Crystal & Space group & Theory & Result \\
\hline
CrPS4 & C2/m & r²SCAN+rVV10 & field gradient Vzz (Cr) -2.25 ×10²¹ V/m²; field gradient's asymmetry (Cr) 0.76; quadrupole coupling size (Cr) 8.15 MHz; highest NQR line (Cr) 4.45 MHz; field gradient Vzz (P) -2.88 ×10²¹ V/m²; field gradient's asymmetry (P) 0.02 \\
orthorhombic FeIn$_{2}$La & Cmcm, orthorhombic & r2SCAN & nearest neighbours (Fe–In) 2.77 Å; nearest neighbours (La–Fe) 3.14 Å \\